Computed values

Compound & Symmetry & Case & Method & Remark & Result \\
\hline
GeSb2Te4 & No. 160 & mobile holes (h⁺) & r2SCAN + spin-orbit coupling & The undoped crystal's own electrons and holes change the coefficient by 10 μV/K or more up to 10¹⁹ per cm³ at 300 K, up to 10²⁰ at 600 K and up to 10²⁰ at 900 K, and the second set's often at heavier doping and lower temperature too. Those values hang on the overlap, and on giving electrons and holes the same relaxation time. r2SCAN can close a real gap. HSE06 gives these bands no gap & Seebeck coefficient at room temperature and a carrier concentration of 1e+18 cm⁻³ 14 μV/K; Seebeck coefficient at room temperature and a carrier concentration of 1e+19 cm⁻³ 23 μV/K; Seebeck coefficient at room temperature and a carrier concentration of 1e+20 cm⁻³ 63 μV/K; Seebeck coefficient at room temperature and a carrier concentration of 1e+21 cm⁻³ 19 μV/K \\
barium yttrium oxide (Ba2Y2O5) & No. 12 & n-type conduction & r2SCAN + spin-orbit coupling & - & Seebeck coefficient at room temperature and a carrier concentration of 1e+18 cm⁻³ -513 μV/K; Seebeck coefficient at room temperature and a carrier concentration of 1e+19 cm⁻³ -317 μV/K; Seebeck coefficient at room temperature and a carrier concentration of 1e+20 cm⁻³ -138 μV/K; Seebeck coefficient at room temperature and a carrier concentration of 1e+21 cm⁻³ -38 μV/K \\
calcium titanium oxide (CaTiO3) & No. 74 & mobile holes (h⁺) & HSE06 + spin-orbit coupling & - & Seebeck coefficient at room temperature and a carrier concentration of 1e+18 cm⁻³ 640 μV/K; Seebeck coefficient at room temperature and a carrier concentration of 1e+19 cm⁻³ 442 μV/K; Seebeck coefficient at room temperature and a carrier concentration of 1e+20 cm⁻³ 247 μV/K; Seebeck coefficient at room temperature and a carrier concentration of 1e+21 cm⁻³ 84 μV/K \\
Cs2SiS3 & C2/m & holes & HSE06 + spin-orbit coupling & The holes are so heavy that they may hop rather than move in bands, which the calculation assumes & Seebeck coefficient at room temperature and a carrier concentration of 1e+18 cm⁻³ 705 μV/K; Seebeck coefficient at room temperature and a carrier concentration of 1e+19 cm⁻³ 506 μV/K; Seebeck coefficient at room temperature and a carrier concentration of 1e+20 cm⁻³ 310 μV/K; Seebeck coefficient at room temperature and a carrier concentration of 1e+21 cm⁻³ 121 μV/K \\
silver bismuth indium sulfide (Ag4Bi3InS8) & No. 166 & n-type conduction & r2SCAN + spin-orbit coupling & The undoped crystal's own electrons and holes change the coefficient by 10 μV/K or more up to 10²⁰ per cm³ at 300 K, up to 10²⁰ at 600 K and up to 10²⁰ at 900 K, and the second set's often at heavier doping and lower temperature too. Those values, of which some even have their sign reversed, hang on the overlap, and on giving electrons and holes the same relaxation time. r2SCAN can close a real gap. HSE06 gives these bands a gap of 0.06 eV & Seebeck coefficient at room temperature and a carrier concentration of 1e+18 cm⁻³ 41 μV/K; Seebeck coefficient at room temperature and a carrier concentration of 1e+19 cm⁻³ 38 μV/K; Seebeck coefficient at room temperature and a carrier concentration of 1e+20 cm⁻³ -16 μV/K \\
rubidium dysprosium sulfide (RbDyS2) & No. 166 & mobile holes (h⁺) & r2SCAN + spin-orbit coupling & - & Seebeck coefficient at room temperature and a carrier concentration of 1e+18 cm⁻³ 512 μV/K; Seebeck coefficient at room temperature and a carrier concentration of 1e+19 cm⁻³ 319 μV/K; Seebeck coefficient at room temperature and a carrier concentration of 1e+20 cm⁻³ 159 μV/K; Seebeck coefficient at room temperature and a carrier concentration of 1e+21 cm⁻³ 44 μV/K \\
K(HF)(H2PO4) & No. 14 & n-type conduction & r2SCAN + spin-orbit coupling & - & Seebeck coefficient at room temperature and a carrier concentration of 1e+18 cm⁻³ -412 μV/K; Seebeck coefficient at room temperature and a carrier concentration of 1e+19 cm⁻³ -220 μV/K; Seebeck coefficient at room temperature and a carrier concentration of 1e+20 cm⁻³ -72 μV/K \\
magnesium zinc oxide (MgZnO2) & No. 166 & n-type conduction & r2SCAN + spin-orbit coupling & - & Seebeck coefficient at room temperature and a carrier concentration of 1e+18 cm⁻³ -339 μV/K; Seebeck coefficient at room temperature and a carrier concentration of 1e+19 cm⁻³ -157 μV/K; Seebeck coefficient at room temperature and a carrier concentration of 1e+20 cm⁻³ -43 μV/K \\
magnesium silicide (Mg2Si) & No. 225 & mobile holes (h⁺) & HSE06 + spin-orbit coupling & - & Seebeck coefficient at room temperature and a carrier concentration of 1e+18 cm⁻³ 559 μV/K; Seebeck coefficient at room temperature and a carrier concentration of 1e+19 cm⁻³ 362 μV/K; Seebeck coefficient at room temperature and a carrier concentration of 1e+20 cm⁻³ 175 μV/K; Seebeck coefficient at room temperature and a carrier concentration of 1e+21 cm⁻³ 46 μV/K \\
Sc2OSe2 & No. 12 & mobile holes (h⁺) & HSE06 + spin-orbit coupling & - & Seebeck coefficient at room temperature and a carrier concentration of 1e+18 cm⁻³ 446 μV/K; Seebeck coefficient at room temperature and a carrier concentration of 1e+19 cm⁻³ 254 μV/K; Seebeck coefficient at room temperature and a carrier concentration of 1e+20 cm⁻³ 104 μV/K; Seebeck coefficient at room temperature and a carrier concentration of 1e+21 cm⁻³ 50 μV/K \\
Al5C3N & No. 194 & mobile holes (h⁺) & HSE06 + spin-orbit coupling & - & Seebeck coefficient at room temperature and a carrier concentration of 1e+21 cm⁻³ 84 μV/K \\
hieratite (K2SiF6) & - & mobile holes (h⁺) & HSE06 + spin-orbit coupling & The holes are so heavy that they may hop rather than move in bands, which the calculation assumes & Seebeck coefficient at room temperature and a carrier concentration of 1e+18 cm⁻³ 851 μV/K; Seebeck coefficient at room temperature and a carrier concentration of 1e+19 cm⁻³ 652 μV/K; Seebeck coefficient at room temperature and a carrier concentration of 1e+20 cm⁻³ 454 μV/K; Seebeck coefficient at room temperature and a carrier concentration of 1e+21 cm⁻³ 256 μV/K \\
luzonite-type Ga3AlAs4 & - & mobile holes (h⁺) & HSE06 + spin-orbit coupling & - & Seebeck coefficient at room temperature and a carrier concentration of 1e+18 cm⁻³ 449 μV/K; Seebeck coefficient at room temperature and a carrier concentration of 1e+19 cm⁻³ 257 μV/K; Seebeck coefficient at room temperature and a carrier concentration of 1e+20 cm⁻³ 105 μV/K; Seebeck coefficient at room temperature and a carrier concentration of 1e+21 cm⁻³ 39 μV/K \\
CuTe2Br & No. 14 & n-type conduction & HSE06 + spin-orbit coupling & - & Seebeck coefficient at room temperature and a carrier concentration of 1e+18 cm⁻³ -482 μV/K; Seebeck coefficient at room temperature and a carrier concentration of 1e+19 cm⁻³ -291 μV/K; Seebeck coefficient at room temperature and a carrier concentration of 1e+20 cm⁻³ -149 μV/K; Seebeck coefficient at room temperature and a carrier concentration of 1e+21 cm⁻³ -51 μV/K \\
silver cadmium aluminum sulfide (AgCd2AlS4) & No. 121 & mobile holes (h⁺) & HSE06 + spin-orbit coupling & - & Seebeck coefficient at room temperature and a carrier concentration of 1e+18 cm⁻³ 733 μV/K; Seebeck coefficient at room temperature and a carrier concentration of 1e+19 cm⁻³ 535 μV/K; Seebeck coefficient at room temperature and a carrier concentration of 1e+20 cm⁻³ 340 μV/K; Seebeck coefficient at room temperature and a carrier concentration of 1e+21 cm⁻³ 156 μV/K \\
Ba2SiTe4 & No. 11 & mobile holes (h⁺) & r2SCAN + spin-orbit coupling & - & Seebeck coefficient at room temperature and a carrier concentration of 1e+18 cm⁻³ 446 μV/K; Seebeck coefficient at room temperature and a carrier concentration of 1e+19 cm⁻³ 255 μV/K; Seebeck coefficient at room temperature and a carrier concentration of 1e+20 cm⁻³ 105 μV/K; Seebeck coefficient at room temperature and a carrier concentration of 1e+21 cm⁻³ 23 μV/K \\